Computed values

Crystal & Case & Functional & Result \\
\hline
TS2 for Ge–Sn bond cleavage in Ge(OH)$_3$-SnH$_3$ (GeSn cluster model) by aqueous OH⁻ & 3 further explicit waters, etchant at 1 mol/L, associative path; at this point: Ge-Sn breaks & B3LYP-D4/C-PCM & length of the Ge–Sn bond to the leaving group 3.291 angstrom; magnitude of the imaginary frequency ν‡ 100 cm-1 \\
transition state 3 in the aqueous-phase Ge–Sn scission of the GeSn model cluster Ge(OH)$_3$-SnH$_3$ by HF & 3 further explicit waters, etchant at 1 mol/L, associative path; at this point: H transfer & B3LYP-D4/C-PCM & length of the Ge–Sn bond to the leaving group 4.392 angstrom; magnitude of the imaginary frequency ν‡ 1308 cm-1 \\
the first transition state in the aqueous cleavage of the Ge-Sn bond of GeH2(OH)-SnH3 (a cluster model of GeSn) by F⁻ & 3 further explicit waters, etchant at 1 mol/L, direct path with no adduct; at this point: Ge-F forms and Ge-Sn breaks & B3LYP-D4/C-PCM & length of the Ge–Sn bond to the leaving group 3.089 angstrom; magnitude of the imaginary frequency ν‡ 81 cm-1; length of the forming Ge–F bond 1.829 angstrom; forming bond–leaving group bond angle 81 ° \\